DFT results

r2SCAN on r2SCAN+rVV10 geometries predicts that an isolated slab with 8 metal-atom layers built from bulk antipolar Pbca HfO2 in the (210) orientation (indexed in a 10.0 × 5.2 × 5.0 Å basis, double-sided H2O adsorption, 3 per side per 73 Å² cell) (remark: not checked against measurements; sensitive to the arrangement of H) has a magnitude of the difference between its faces' vacuum levels of 0.01 eV.
r2SCAN+rVV10 predicts that a slab model of the tetragonal Hf0.5Zr0.5O2 (101) surface (P42/nmc, free-standing, 5 cation layers) (orientation referred to a 3.6 Å × 3.6 Å × 5.2 Å cell, cation planes alternately Hf and Zr, 4 surface O replaced 1:1 with NH per 45 Å² on each face) (remark: not checked against measurements; sensitive to the arrangement of H) has a magnitude of the difference between its faces' vacuum levels of 0.03 eV.
LDA on r2SCAN+rVV10 geometries gives a free-standing brookite TiO2(111) slab with 4 cation layers (indexed in a 9.2 × 5.4 × 5.1 Å basis, double-sided H2O adsorption, 4 per side per 74 Å² cell) (remark: not checked against measurements; sensitive to the arrangement of H) a magnitude of the difference between its faces' vacuum levels of 0.00 eV.